r2SCANh predicts that monoclinic Al2O11Te4 (P2_1, #4) (spin-restricted) has a ΔHf of -1.7 eV/atom.
the study of a defect (r2SCAN, against HSE06's band edges) gives Sb incorporated on the Te sublattice (Sb_Te) in monoclinic Cu2Se2SiTe2Zn (C2, #5) an E_form (mid-gap Fermi level, growth conditions favoring the defect) of 0.97 eV.
r²SCAN gives rhombohedral Al3Ca2Si(10-11) (R-3m, #166) a surface energy per unit area of 1.0 J/m2.
r2SCAN+rVV10 predicts that orthorhombic In4PbSr3 (Cmcm, #63) has a shear modulus of elasticity of 26 GPa and an E of 64 GPa.